Simulation summary

Crystal, Space group, Theory, Result
In3Sn4, "I4/mmm, no. 139", r2SCAN, interband ε2 (3 eV) 6.0; interband ε2 (5 eV) 1.3
KLiO3Ti, "Cmcm, no. 63", r2SCAN, elastic constant (C44) 28.1 GPa; elastic constant (C55) 0.1 GPa; elastic constant (C66) 27.8 GPa
SrMg2F6, P-31m, r2SCAN, bulk over shear modulus 2.20; longitudinal sound speed 5.91 km/s; transverse sound speed 3.14 km/s; mean sound speed 3.51 km/s; Debye temperature 438 K; minimum lattice thermal conductivity 1.2 W/(m K)
AsGe3La2Pd4, "P-4m2, no. 115", r2SCAN, bulk modulus 115 GPa